Simulation summary

crystal  space group  functional  remark  E_form [eV atom⁻¹]
Sr2CdH6  P-3m1  mBEEF  -  -0.31
tetragonal CdIr2Ga2  P4/mbm  rMS-RPBEl  -  -0.26
tetragonal HfRuIn5  P4/mmm  hybrid DFT (HSE06)  -  -0.17
triclinic Mg2Cd3Hg3Se2Te6  P1  BEEF-vdW  doubtful: it includes the strain energy of another functional's geometry  -0.40